Relaxed structures from a DFT study of interstitial O near the interface of amorphous La2O3 on amorphous SiO2

They can include metastable forms and reference structures, such as a clean host or a free molecule. Learned potentials proposed many of the starting structures, and made any amorphous part.

A periodic cell (La36O125Si35, charge -1, net moment 1 μB), relaxed in r2SCAN:
196
Lattice="11 0 0 0 11 0 0 0 26.0342" pbc="T T T"
O 4.611 5.769 0.041
La 4.919 10.461 0.032
Si 1.333 3.872 0.098
O 5.709 8.123 0.281
O 0.958 8.178 0.29
La 1.343 0.828 0.461
O 7.425 10.783 0.546
La 8.723 2.991 0.746
O 9.972 0.427 0.788
O 2.722 3.32 0.816
La 10.325 6.447 0.863
O 0.106 3.334 1.01
O 3.034 10.423 1.077
La 2.81 7.054 1.373
O 6.026 3.279 1.527
O 8.761 4.998 2.142
O 5.399 10.593 2.418
La 7.243 9.001 2.465
O 0.887 6.132 2.56
O 9.525 8.327 2.556
La 6.429 5.335 2.72
O 8.583 2.045 2.821
O 1.287 0.882 2.93
O 4.076 5.745 2.925
La 10.04 0.035 3.27
La 2.724 3.826 3.296
La 6.328 1.589 3.406
O 2.711 8.301 3.388
La 3.165 10.618 3.472
O 6.376 7.5 4.013
O 3.994 2.158 4.091
La 9.636 3.92 4.168
La 0.187 7.579 4.209
O 7.915 10.265 4.374
O 6.911 4.061 4.493
O 0.993 3.671 4.834
O 0.275 9.841 4.937
O 10.111 1.667 5.013
La 4.007 7.149 4.962
O 3.58 4.918 5.596
O 9.985 5.784 5.609
La 1.254 1.501 5.73
O 6.324 1.458 5.741
O 2.993 10.667 5.976
O 1.796 7.349 6.087
La 7.42 8.518 6.071
La 5.346 3.504 6.205
La 8.458 0.984 6.445
La 1.442 5.105 6.758
O 5.261 8.173 6.857
La 1.29 9.428 7.077
O 8.73 3.078 7.584
O 7.37 10.289 7.629
O 1.524 2.755 7.684
La 4.857 10.534 7.702
O 10.587 0.196 7.762
La 8.81 5.591 7.791
O 8.885 7.916 7.797
O 6.278 4.949 8.052
O 5.023 2.008 8.301
O 10.919 5.194 8.598
O 2.8 9.912 8.668
O 2.908 5.379 8.844
La 10.58 2.724 9.146
La 4.84 6.795 9.068
La 9.292 9.807 9.186
La 7.023 2.948 9.288
La 3.166 2.922 9.386
O 5.195 9.126 9.809
O 8.864 1.346 10.061
O 8.546 4.537 10.154
La 1.175 6.041 10.452
O 0.126 8.573 10.505
O 1.13 3.635 10.718
O 2.616 1.206 10.924
La 2.836 9.799 10.899
O 6.138 6.579 11.129
O 3.203 7.26 11.112
O 8.488 9.804 11.43
O 4.155 3.8 11.517
O 6.502 2.378 11.585
La 6.365 8.849 11.732
La 8.046 5.348 12.171
La 8.512 1.146 12.271
Si 5.365 3.165 12.416
O 4.813 10.529 12.447
La 1.968 2.58 12.591
O 10.635 6.25 12.627
La 10.281 8.744 12.666
La 4.252 6.094 12.805
O 0.017 1.395 13.012
O 1.934 5.079 13.135
O 1.56 9.671 13.067
O 5.989 4.435 13.188
O 8.828 3.356 13.28
O 4.581 2.083 13.394
O 8.186 7.613 13.426
Si 4.717 0.477 13.728
Si 0.565 5.623 13.808
O 5.684 7.679 13.928
O 9.476 10.669 14.031
O 3.306 0.212 14.491
Si 10.591 0.751 14.459
Si 2.05 10.169 14.512
O 6.074 0.326 14.634
O 10.781 4.461 14.628
Si 7.126 7.741 14.665
Si 9.467 3.488 14.763
O 0.948 6.839 14.875
O 0.85 0.027 15.221
O 9.963 2.026 15.283
O 2.554 8.859 15.34
O 3.505 6.296 15.401
O 7.302 9.151 15.466
O 8.294 4.109 15.71
Si 2.232 7.331 15.732
O 7.429 6.586 15.769
Si 6.7 10.563 15.944
O 5.663 4.742 16.151
Si 7.251 5.121 16.427
Si 4.24 5.357 16.583
O 7.829 0.469 16.657
O 3.151 4.221 16.93
O 5.475 10.345 16.984
O 2.096 7.323 17.344
O 10.714 4.191 17.708
O 4.484 6.382 17.816
O 1.228 2.511 17.859
Si 8.285 1.246 18.016
O 7.524 5.126 18.032
O 9.85 1.557 18.058
O 7.377 2.581 18.215
Si 2.496 3.411 18.192
Si 3.355 7.411 18.381
O 3.947 8.89 18.502
Si 5.202 9.894 18.508
O 3.705 2.45 18.71
Si 10.71 2.84 18.688
Si 7.891 3.893 19.048
O 6.538 9.155 19.104
O 7.922 0.338 19.302
O 4.843 0.174 19.431
O 2.079 4.482 19.364
O 9.403 3.675 19.495
O 2.896 6.922 19.823
Si 3.823 1.344 19.875
Si 7.652 9.939 19.997
O 2.408 0.669 20.249
O 0.335 2.342 20.202
O 9.075 9.196 20.237
O 7.084 4.06 20.472
Si 2.538 5.506 20.506
Si 1.036 1.151 20.999
O 3.875 4.849 21.148
O 0.023 10.886 21.081
O 4.395 2.156 21.177
O 0.411 8.284 21.171
Si 10.309 9.467 21.28
O 6.915 10.216 21.412
O 1.48 5.935 21.679
Si 4.316 3.555 21.983
Si 7.257 3.826 22.055
Si 1.374 7.485 22.2
O 2.92 8.041 22.226
O 1.538 1.578 22.505
O 7.893 2.382 22.49
O 5.74 3.849 22.69
O 9.625 9.426 22.743
O 8.048 5.018 22.798
Si 6.347 10.073 22.879
O 4.801 9.639 23.056
O 3.305 3.421 23.248
Si 3.912 8.333 23.442
O 6.367 0.503 23.646
O 0.862 7.763 23.712
O 7.224 8.992 23.701
Si 2.337 2.189 23.766
O 4.941 7.16 23.847
Si 7.539 1.629 23.889
Si 8.815 8.692 23.9
O 9.057 7.111 23.966
Si 8.337 5.675 24.247
O 8.812 0.834 24.53
O 3.314 1.334 24.745
O 0.981 10.331 24.729
O 1.234 2.904 24.755
O 3.07 8.668 24.805
Si 1.361 8.814 24.906
O 6.991 2.651 24.984
O 6.95 6.012 25.064
O 9.256 4.859 25.246
Si 5.568 6.836 25.334
O 9.22 9.29 25.349
La 4.843 3.489 25.633
Si 8.856 10.813 25.844
O 1.382 5.445 25.915

A periodic cell (La36O125Si35, charge -1, net moment 1 μB), relaxed in r2SCAN:
196
Lattice="11 0 0 0 11 0 0 0 26.0342" pbc="T T T"
O 4.521 5.751 0.005
Si 1.361 3.884 0.061
La 4.879 10.424 0.056
O 5.713 8.059 0.282
La 1.325 0.857 0.448
O 0.929 8.18 0.355
O 7.393 10.828 0.582
O 9.954 0.436 0.808
La 8.701 2.965 0.766
O 2.728 3.35 0.833
O 0.11 3.276 0.893
La 10.309 6.426 0.893
O 2.999 10.431 1.085
La 2.794 7.007 1.382
O 6.091 3.25 1.522
O 8.768 4.968 2.183
La 7.239 8.968 2.446
O 5.365 10.54 2.435
O 0.887 6.075 2.591
O 9.51 8.286 2.575
O 8.589 2.031 2.849
La 6.442 5.297 2.767
O 1.286 0.929 2.912
O 4.087 5.706 2.929
La 10.047 0.034 3.281
La 2.698 3.797 3.317
La 6.338 1.514 3.419
O 2.705 8.274 3.389
La 3.108 10.604 3.481
O 6.382 7.476 4.01
O 4.053 2.185 4.083
La 9.619 3.9 4.212
La 0.198 7.565 4.21
O 7.898 10.272 4.336
O 6.951 4.034 4.539
O 0.984 3.635 4.882
O 0.347 9.84 4.896
O 10.1 1.637 5.032
La 4.009 7.129 4.956
O 3.57 4.901 5.602
O 10.01 5.783 5.623
O 6.291 1.398 5.767
La 1.214 1.486 5.813
La 7.397 8.542 6.047
O 3.007 10.683 5.968
O 1.812 7.34 6.088
La 5.325 3.472 6.185
La 8.452 1.007 6.477
La 1.437 5.107 6.771
O 5.244 8.187 6.842
La 1.318 9.415 7.069
O 8.729 3.116 7.551
O 7.365 10.295 7.627
O 10.596 0.142 7.688
O 1.487 2.774 7.742
O 8.873 7.928 7.738
La 4.862 10.58 7.661
La 8.808 5.615 7.766
O 6.274 4.965 8.048
O 5.002 2.034 8.291
O 10.916 5.24 8.611
O 2.788 10.01 8.665
O 2.909 5.412 8.85
La 4.844 6.809 9.053
La 9.298 9.793 9.141
La 10.555 2.835 9.211
La 7.008 2.98 9.258
La 3.158 2.955 9.412
O 5.186 9.167 9.794
O 8.854 1.364 10.007
O 8.588 4.517 10.136
O 0.057 8.483 10.441
La 1.185 6.099 10.465
O 1.139 3.676 10.751
La 2.929 9.871 10.883
O 2.673 1.261 10.973
O 6.176 6.597 11.081
O 3.228 7.309 11.117
O 8.493 9.833 11.38
O 4.165 3.858 11.526
O 6.511 2.436 11.557
La 6.388 8.858 11.696
La 8.06 5.367 12.138
La 8.505 1.159 12.214
Si 5.385 3.218 12.407
O 4.902 10.584 12.453
La 1.992 2.627 12.638
La 10.279 8.753 12.613
O 10.646 6.264 12.66
La 4.252 6.13 12.819
O 1.506 9.745 12.94
O 0.021 1.447 13.011
O 8.846 3.363 13.241
O 6.021 4.483 13.176
O 1.962 5.129 13.152
O 8.194 7.656 13.334
O 4.618 2.138 13.393
Si 4.707 0.531 13.723
Si 0.59 5.65 13.84
O 5.715 7.671 13.907
O 9.452 10.699 13.968
O 3.227 0.29 14.359
Si 10.577 0.755 14.425
Si 2.024 10.183 14.396
O 10.83 4.431 14.615
Si 7.17 7.773 14.602
O 5.966 0.367 14.746
Si 9.495 3.483 14.712
O 0.949 6.859 14.914
O 2.616 8.847 15.1
O 0.817 10.979 15.172
O 9.942 2.017 15.285
O 3.516 6.319 15.429
O 7.318 9.196 15.373
O 8.365 4.145 15.683
O 7.592 6.653 15.7
Si 2.266 7.386 15.718
Si 6.576 10.486 15.974
O 5.76 4.905 16.13
Si 7.344 5.207 16.367
Si 4.255 5.321 16.568
O 3.444 3.941 16.748
O 7.642 0.362 16.818
O 5.332 10.059 16.922
O 2.165 7.687 17.295
O 1.746 5.075 17.392
O 1.001 2.635 17.778
O 4.364 6.28 17.877
O 7.697 5.204 17.964
Si 8.209 1.163 18.096
O 9.818 1.272 18.102
Si 2.303 3.622 18.064
O 7.541 2.634 18.179
Si 3.274 7.359 18.434
Si 5.158 9.82 18.516
O 3.396 2.418 18.566
Si 10.754 2.439 18.757
O 4.016 8.739 18.811
O 9.804 3.77 18.881
Si 8.196 3.954 18.871
O 6.592 9.219 19.045
O 4.793 0.223 19.238
O 7.819 0.45 19.493
Si 3.737 1.373 19.705
O 1.95 4.189 19.654
O 2.607 6.785 19.766
Si 7.621 9.964 20.047
O 2.424 0.578 20.247
O 9.075 9.268 20.249
O 0.204 2.036 20.274
O 7.682 4.085 20.404
Si 2.434 5.397 20.574
O 4.401 2.205 20.955
Si 1.105 0.975 21.095
O 3.882 4.914 21.154
O 0.269 8.095 21.247
O 0.159 10.687 21.288
Si 10.271 9.361 21.361
O 6.821 10.063 21.442
Si 4.408 3.556 21.832
O 1.469 5.842 21.83
Si 7.472 3.806 21.971
Si 1.315 7.402 22.279
O 2.839 8.036 22.252
O 5.9 3.847 22.358
O 1.647 1.536 22.527
O 8.023 2.346 22.466
O 8.163 4.984 22.825
O 9.508 9.359 22.782
Si 6.279 10.067 22.922
O 4.725 9.664 23.122
O 3.535 3.313 23.194
Si 3.849 8.329 23.46
O 6.359 0.543 23.582
Si 2.475 2.181 23.756
O 4.903 7.168 23.833
O 0.81 7.733 23.784
O 7.138 9.026 23.817
Si 7.557 1.635 23.857
Si 8.722 8.683 23.987
O 8.952 7.107 24.09
Si 8.294 5.632 24.294
O 8.79 0.82 24.548
O 1.378 2.975 24.681
O 3.374 1.314 24.796
O 3.027 8.633 24.844
O 0.95 10.313 24.756
O 7.004 2.697 24.909
O 6.839 5.882 25.015
Si 1.321 8.796 24.96
O 9.213 4.856 25.321
Si 5.514 6.795 25.316
O 9.174 9.294 25.414
La 4.87 3.476 25.671
O 1.36 5.462 25.922
Si 8.825 10.828 25.879

A periodic cell (La36O125Si35), relaxed in r2SCAN:
196
Lattice="11 0 0 0 11 0 0 0 26.0342" pbc="T T T"
Si 1.379 3.836 0.065
La 4.902 10.405 0.072
O 0.955 8.144 0.335
O 5.729 8.051 0.258
La 1.336 0.805 0.479
O 7.418 10.769 0.593
O 9.981 0.362 0.835
La 8.72 2.938 0.79
O 2.744 3.311 0.844
O 0.128 3.222 0.892
La 10.335 6.399 0.907
O 3.009 10.375 1.094
La 2.819 6.994 1.385
O 6.122 3.241 1.551
O 8.791 4.944 2.201
O 5.379 10.532 2.442
La 7.252 8.949 2.471
O 0.915 6.051 2.592
O 9.527 8.278 2.589
La 6.469 5.284 2.805
O 1.294 0.888 2.926
O 8.598 2.001 2.86
O 4.111 5.697 2.927
La 10.05 0.009 3.304
La 2.698 3.802 3.325
La 6.344 1.498 3.439
O 2.7 8.256 3.396
La 3.124 10.582 3.489
O 6.399 7.463 4.042
O 4.073 2.209 4.097
La 9.629 3.881 4.229
La 0.213 7.551 4.217
O 7.893 10.264 4.358
O 6.974 3.999 4.563
O 0.988 3.617 4.892
O 0.326 9.818 4.937
O 10.103 1.627 5.044
La 4.015 7.13 4.962
O 3.561 4.909 5.603
O 10.031 5.782 5.623
O 6.252 1.36 5.795
La 1.206 1.478 5.838
O 3.007 10.657 5.946
O 1.824 7.348 6.117
La 7.391 8.561 6.081
La 5.298 3.457 6.174
La 8.435 1.019 6.475
La 1.427 5.107 6.771
O 5.231 8.192 6.847
La 1.308 9.421 7.075
O 8.72 3.129 7.544
La 4.832 10.61 7.648
O 10.578 0.202 7.698
La 8.792 5.629 7.741
O 7.367 10.315 7.667
O 1.472 2.788 7.754
O 8.885 7.95 7.773
O 6.252 4.985 8.028
O 4.97 2.061 8.292
O 10.894 5.258 8.607
O 2.722 10.191 8.66
O 2.881 5.402 8.861
La 4.808 6.796 8.999
La 9.312 9.847 9.145
La 10.529 2.842 9.202
La 6.984 3.002 9.237
La 3.126 2.942 9.424
O 5.073 9.169 9.734
O 8.814 1.409 10.02
O 8.553 4.563 10.102
La 1.14 6.104 10.449
O 0.139 8.632 10.488
O 1.102 3.713 10.761
La 2.808 9.884 10.863
O 2.592 1.279 11.01
O 6.092 6.624 11.055
O 3.146 7.32 11.114
O 8.482 9.894 11.377
O 6.45 2.483 11.537
O 4.079 3.872 11.578
La 6.33 8.925 11.581
La 8.003 5.423 12.079
La 8.44 1.191 12.214
Si 5.338 3.251 12.419
O 4.864 10.642 12.383
La 1.938 2.661 12.635
O 10.566 6.322 12.635
La 10.258 8.824 12.624
La 4.19 6.176 12.772
O 10.914 1.537 12.971
O 1.531 9.769 13.062
O 8.76 3.422 13.224
O 5.981 4.534 13.154
O 1.845 5.146 13.23
O 8.103 7.73 13.209
O 4.619 2.154 13.432
Si 4.75 0.535 13.698
Si 0.46 5.707 13.846
O 5.599 7.856 13.805
O 9.472 10.738 14.022
Si 10.548 0.864 14.414
O 3.356 0.226 14.476
Si 7.072 7.829 14.462
Si 2.025 10.283 14.495
O 6.113 0.357 14.61
Si 9.356 3.544 14.708
O 10.623 4.585 14.694
O 0.8 6.94 14.925
O 0.873 0.246 15.16
O 9.884 2.108 15.284
O 3.341 6.41 15.381
O 7.357 6.536 15.4
O 2.397 8.983 15.406
O 7.372 9.146 15.372
O 8.138 4.074 15.675
Si 2.089 7.45 15.761
O 5.433 4.807 15.893
Si 6.719 10.525 15.878
Si 7.024 5.146 16.116
Si 4.077 5.427 16.497
O 7.801 0.414 16.704
O 3.044 4.253 16.91
O 5.472 10.184 16.856
O 2.019 7.398 17.385
O 1.036 2.75 17.755
O 6.977 5.307 17.77
O 4.39 6.38 17.763
Si 8.346 1.154 18.032
O 9.969 1.215 18.135
O 7.768 2.666 18.162
Si 2.417 3.463 18.18
O 8.373 5.324 18.242
Si 3.308 7.421 18.394
Si 5.249 9.839 18.412
O 3.972 8.87 18.546
O 3.471 2.333 18.648
Si 10.89 2.354 18.831
Si 8.397 3.88 19.039
O 6.607 9.155 19.021
O 4.953 0.216 19.211
O 9.976 3.63 19.218
O 7.871 0.391 19.371
O 2.008 4.473 19.388
Si 3.881 1.26 19.789
O 2.878 6.886 19.833
Si 7.648 9.934 20.003
O 0.568 1.945 20.238
O 9.1 9.24 20.23
O 2.626 0.389 20.326
O 7.653 3.954 20.463
Si 2.558 5.47 20.534
O 4.511 2.13 21.007
Si 1.285 0.814 21.14
O 3.908 4.771 21.081
O 0.288 8.035 21.221
O 0.229 10.614 21.235
Si 10.299 9.309 21.341
O 6.859 10.107 21.398
O 1.551 5.838 21.759
Si 4.454 3.489 21.879
Si 7.489 3.743 22.045
O 2.857 8.041 22.241
Si 1.348 7.386 22.268
O 5.917 3.829 22.438
O 8.037 2.283 22.514
O 1.764 1.387 22.571
O 8.21 4.929 22.846
O 9.564 9.341 22.77
Si 6.321 10.03 22.887
O 4.765 9.63 23.061
O 3.537 3.269 23.198
Si 3.879 8.318 23.446
O 6.394 0.478 23.608
O 7.182 8.957 23.735
Si 2.53 2.11 23.803
O 4.914 7.14 23.815
O 0.841 7.698 23.769
Si 7.579 1.571 23.907
O 9.009 7.068 24.047
Si 8.763 8.642 23.96
Si 8.33 5.613 24.304
O 8.827 0.774 24.579
O 1.407 2.9 24.689
O 0.968 10.286 24.743
O 3.451 1.279 24.84
O 3.056 8.63 24.824
O 7.014 2.636 24.947
Si 1.349 8.772 24.949
O 6.869 5.884 24.997
O 9.229 4.839 25.346
Si 5.535 6.78 25.302
O 9.187 9.242 25.398
La 4.896 3.457 25.724
O 1.373 5.412 25.915
Si 8.853 10.768 25.899
O 4.546 5.736 26.029

A periodic cell (La36O125Si35), relaxed in r2SCAN:
196
Lattice="11 0 0 0 11 0 0 0 26.0342" pbc="T T T"
La 4.862 10.489 0.094
O 5.681 8.117 0.273
O 0.921 8.299 0.447
La 1.317 0.984 0.51
O 7.378 10.903 0.589
La 8.673 3.031 0.738
O 9.944 0.503 0.816
O 0.08 3.345 0.786
O 2.687 3.435 0.808
La 10.287 6.485 0.882
O 2.986 10.546 1.127
La 2.781 7.033 1.386
O 6.086 3.296 1.504
O 8.759 5.01 2.16
La 7.229 8.996 2.451
O 5.359 10.56 2.458
O 0.874 6.096 2.57
O 9.49 8.291 2.556
O 8.585 2.085 2.825
La 6.443 5.337 2.785
O 4.085 5.735 2.914
O 1.281 1.025 2.963
La 10.032 0.072 3.274
La 2.691 3.828 3.317
La 6.339 1.549 3.403
O 2.704 8.303 3.388
La 3.103 10.636 3.5
O 6.382 7.503 4.013
O 4.061 2.219 4.069
La 9.606 3.93 4.198
La 0.192 7.591 4.193
O 7.915 10.287 4.341
O 6.95 4.068 4.545
O 0.967 3.672 4.868
O 0.35 9.873 4.866
O 10.075 1.668 5.024
La 4.003 7.15 4.95
O 3.562 4.92 5.588
O 9.983 5.815 5.616
O 6.297 1.424 5.738
La 1.2 1.508 5.774
O 2.997 10.708 5.988
O 1.799 7.355 6.073
La 7.411 8.539 6.055
La 5.312 3.475 6.176
La 8.435 1.006 6.462
La 1.424 5.121 6.755
O 5.255 8.176 6.837
La 1.303 9.432 7.053
O 8.714 3.102 7.565
O 7.365 10.294 7.632
O 10.588 0.167 7.698
O 1.483 2.777 7.714
La 4.851 10.548 7.685
La 8.79 5.604 7.76
O 8.867 7.925 7.782
O 6.257 4.947 8.05
O 5.004 2.011 8.285
O 10.901 5.229 8.6
O 2.791 9.907 8.658
O 2.898 5.383 8.837
La 4.832 6.787 9.017
La 9.301 9.809 9.149
La 10.549 2.797 9.175
La 6.997 2.954 9.261
La 3.149 2.928 9.375
O 5.186 9.123 9.774
O 8.858 1.335 10.02
O 8.568 4.508 10.126
La 1.178 6.064 10.434
O 0.153 8.559 10.5
O 1.133 3.654 10.727
O 2.618 1.204 10.92
La 2.828 9.792 10.882
O 6.137 6.554 11.087
O 3.209 7.267 11.095
O 8.501 9.801 11.397
O 4.171 3.785 11.511
O 6.517 2.37 11.573
La 6.365 8.84 11.66
La 8.043 5.327 12.119
La 8.517 1.112 12.22
Si 5.379 3.149 12.41
O 4.82 10.512 12.428
La 1.986 2.575 12.579
O 10.653 6.224 12.644
La 10.291 8.725 12.634
La 4.262 6.085 12.752
O 0.035 1.382 13.008
O 1.972 5.07 13.144
O 1.568 9.632 13.083
O 8.893 3.331 13.205
O 6.008 4.417 13.184
O 8.184 7.587 13.309
O 4.596 2.063 13.388
Si 4.718 0.454 13.709
Si 0.597 5.6 13.808
O 5.685 7.674 13.876
O 9.492 10.644 14.014
Si 10.604 0.721 14.438
O 3.316 0.184 14.489
Si 2.058 10.142 14.521
O 6.068 0.298 14.631
O 10.837 4.412 14.638
Si 7.147 7.721 14.557
Si 9.511 3.446 14.683
O 0.969 6.796 14.9
O 0.863 0.02 15.227
O 9.965 1.994 15.282
O 3.537 6.29 15.421
O 2.544 8.845 15.386
O 7.373 9.117 15.361
O 8.348 4.077 15.638
O 7.483 6.563 15.648
Si 2.245 7.309 15.755
Si 6.667 10.454 15.89
O 5.723 4.731 16.122
Si 7.31 5.115 16.313
Si 4.252 5.25 16.509
O 3.249 3.953 16.587
O 7.733 0.343 16.721
O 5.418 10.085 16.857
O 2.069 7.25 17.362
O 1.024 2.6 17.622
Si 2.47 3.266 17.835
O 7.686 5.143 17.902
O 4.356 6.093 17.89
Si 8.242 1.095 18.05
O 9.86 1.195 18.11
O 7.583 2.569 18.168
Si 3.289 7.202 18.443
Si 5.195 9.697 18.405
O 3.46 2.201 18.511
O 4.005 8.636 18.522
Si 10.788 2.402 18.671
O 9.856 3.732 18.719
O 2.194 4.675 18.657
Si 8.244 3.916 18.8
O 6.585 9.075 19.006
O 4.803 0.038 19.23
O 7.781 0.342 19.398
Si 3.785 1.175 19.722
O 1.319 4.611 19.839
O 2.768 6.868 19.921
Si 7.575 9.877 20.013
O 2.437 0.46 20.247
O 0.366 2.059 20.152
O 7.831 4.102 20.347
O 9.04 9.219 20.253
Si 2.361 5.539 20.737
O 4.443 2.076 20.901
O 3.684 4.666 21.005
Si 1.125 0.956 21.072
O 0.086 10.744 21.227
O 0.232 8.143 21.319
Si 10.217 9.402 21.369
O 6.747 10.012 21.389
Si 4.415 3.448 21.755
Si 7.509 3.87 21.902
O 5.904 3.893 22.127
O 1.554 6 22.062
O 2.761 8.278 22.315
O 8.073 2.439 22.447
Si 1.284 7.572 22.412
O 1.675 1.543 22.485
O 8.112 5.079 22.773
O 9.46 9.479 22.785
Si 6.264 10.14 22.894
O 3.632 3.224 23.157
O 4.703 9.803 23.161
O 6.393 0.643 23.461
Si 3.807 8.491 23.511
Si 2.491 2.179 23.747
Si 7.566 1.723 23.824
O 4.828 7.284 23.821
O 7.107 9.119 23.823
O 0.75 7.894 23.893
O 8.917 7.191 24.04
Si 8.689 8.769 23.988
Si 8.249 5.718 24.251
O 8.773 0.913 24.564
O 1.422 3.072 24.601
O 3.348 1.327 24.822
O 6.963 2.786 24.847
O 0.924 10.451 24.821
O 6.785 5.97 24.942
O 3.005 8.768 24.91
Si 1.298 8.944 25.066
O 9.157 4.941 25.285
Si 5.468 6.871 25.288
O 9.153 9.369 25.413
La 4.847 3.536 25.686
O 1.333 5.552 25.864
Si 8.811 10.905 25.887
Si 1.345 3.973 26.025
O 4.482 5.81 25.993

A periodic cell (La36O125Si35), relaxed in r2SCAN:
196
Lattice="11 0 0 0 11 0 0 0 26.0342" pbc="T T T"
O 4.555 5.756 -0.003
Si 1.34 3.879 0.067
La 4.915 10.44 0.061
O 5.711 8.087 0.27
O 0.963 8.19 0.336
La 1.337 0.856 0.476
O 7.417 10.799 0.559
O 9.971 0.426 0.792
La 8.709 2.975 0.753
O 2.718 3.336 0.812
O 0.104 3.304 0.942
La 10.32 6.434 0.876
O 3.024 10.446 1.081
La 2.809 7.013 1.38
O 6.067 3.256 1.521
O 8.766 4.981 2.151
O 5.39 10.553 2.427
La 7.251 8.97 2.462
O 0.891 6.091 2.565
O 9.525 8.298 2.556
O 8.592 2.033 2.828
La 6.45 5.306 2.765
O 1.294 0.914 2.925
O 4.094 5.715 2.921
La 10.046 0.031 3.274
La 2.717 3.801 3.306
La 6.344 1.534 3.42
O 2.716 8.28 3.383
La 3.14 10.606 3.48
O 6.392 7.478 4.022
O 4.042 2.17 4.079
La 9.641 3.903 4.179
La 0.202 7.57 4.199
O 7.912 10.266 4.352
O 6.95 4.027 4.525
O 0.993 3.643 4.853
O 0.322 9.84 4.907
O 10.104 1.649 5.02
La 4.015 7.133 4.956
O 3.577 4.903 5.592
O 10.009 5.78 5.607
O 6.295 1.403 5.763
La 1.229 1.488 5.776
O 3.002 10.678 5.971
O 1.811 7.343 6.08
La 7.412 8.536 6.071
La 5.332 3.474 6.187
La 8.454 0.995 6.46
La 1.435 5.106 6.748
O 5.254 8.177 6.854
La 1.305 9.417 7.064
O 8.727 3.092 7.568
O 7.372 10.295 7.643
O 10.587 0.17 7.723
O 1.502 2.77 7.713
La 4.855 10.568 7.675
La 8.803 5.599 7.755
O 8.882 7.922 7.782
O 6.265 4.955 8.048
O 5.006 2.023 8.294
O 10.911 5.223 8.591
O 2.788 9.952 8.662
O 2.902 5.407 8.84
La 4.835 6.808 9.03
La 10.564 2.786 9.174
La 9.302 9.811 9.168
La 7.011 2.962 9.265
La 3.162 2.959 9.383
O 5.173 9.155 9.8
O 8.858 1.358 10.042
O 8.569 4.531 10.124
La 1.157 6.086 10.429
O 0.114 8.558 10.509
O 1.137 3.676 10.728
O 2.632 1.235 10.926
La 2.868 9.836 10.884
O 6.13 6.594 11.1
O 3.188 7.29 11.113
O 8.502 9.827 11.426
O 4.148 3.825 11.54
O 6.507 2.426 11.573
La 6.37 8.872 11.688
La 8.04 5.372 12.117
La 8.502 1.157 12.242
Si 5.377 3.202 12.422
O 4.872 10.579 12.454
La 1.982 2.6 12.582
O 10.621 6.25 12.618
La 10.286 8.763 12.658
La 4.241 6.121 12.768
O 10.985 1.477 13.003
O 1.565 9.74 13.061
O 6.002 4.48 13.181
O 1.915 5.074 13.2
O 8.805 3.389 13.264
O 4.62 2.119 13.42
O 8.174 7.624 13.383
Si 4.763 0.511 13.742
Si 0.532 5.64 13.816
O 5.66 7.733 13.893
O 9.501 10.7 14.031
Si 10.589 0.809 14.444
O 3.352 0.232 14.504
Si 2.058 10.237 14.501
Si 7.109 7.765 14.609
O 6.113 0.367 14.668
Si 9.426 3.513 14.74
O 10.716 4.53 14.692
O 0.903 6.889 14.862
O 0.883 0.14 15.202
O 9.941 2.067 15.295
O 3.459 6.353 15.383
O 2.506 8.921 15.359
O 7.339 9.154 15.433
O 8.256 4.102 15.727
O 7.37 6.584 15.702
Si 2.184 7.39 15.708
Si 6.742 10.556 15.944
O 5.575 4.743 16.061
Si 7.163 5.126 16.341
Si 4.188 5.395 16.527
O 7.876 0.424 16.709
O 3.081 4.258 16.901
O 5.496 10.283 16.957
O 2.051 7.34 17.325
O 1.029 2.725 17.762
O 4.425 6.346 17.815
O 7.35 5.135 17.96
Si 8.325 1.216 18.061
Si 2.456 3.344 18.06
O 9.877 1.595 18.191
O 7.395 2.547 18.221
Si 3.303 7.391 18.363
O 3.947 8.84 18.527
Si 5.214 9.838 18.476
O 3.578 2.33 18.572
Si 10.763 2.862 18.882
Si 7.894 3.933 18.904
O 9.496 3.925 18.96
O 6.551 9.123 19.085
O 7.941 0.312 19.342
O 0.523 4.552 19.315
O 4.826 0.137 19.364
O 2.018 4.323 19.455
Si 3.788 1.276 19.8
O 2.768 6.85 19.77
Si 7.651 9.897 20.005
O 2.375 0.625 20.209
O 9.068 9.139 20.241
O 0.268 2.221 20.324
O 7.338 4.054 20.427
Si 2.518 5.505 20.586
O 4.401 2.149 21.025
O 3.888 4.792 21.021
Si 1.045 1.029 21.072
O 0.066 10.754 21.13
O 0.351 8.153 21.215
Si 10.281 9.367 21.312
O 6.89 10.151 21.406
O 1.524 5.879 21.794
Si 4.357 3.509 21.892
Si 7.349 3.805 22.017
O 2.887 8.033 22.233
Si 1.351 7.453 22.276
O 1.604 1.472 22.534
O 7.954 2.357 22.464
O 5.794 3.828 22.525
O 8.089 4.997 22.798
O 9.581 9.383 22.76
Si 6.325 10.068 22.881
O 4.772 9.65 23.041
O 3.356 3.367 23.149
Si 3.894 8.343 23.446
O 6.366 0.52 23.597
O 7.187 9.003 23.739
Si 2.397 2.167 23.764
O 4.925 7.166 23.825
O 0.845 7.755 23.772
Si 7.552 1.623 23.869
Si 8.771 8.679 23.94
O 9.008 7.101 24.007
Si 8.314 5.649 24.264
O 8.805 0.816 24.529
O 1.296 2.929 24.704
O 0.975 10.337 24.744
O 3.374 1.348 24.76
O 3.063 8.672 24.813
O 7 2.674 24.93
O 6.892 5.942 25.028
Si 1.357 8.825 24.954
O 9.239 4.85 25.267
Si 5.54 6.811 25.316
O 9.201 9.283 25.375
La 4.862 3.474 25.675
O 1.364 5.453 25.894
Si 8.849 10.814 25.858
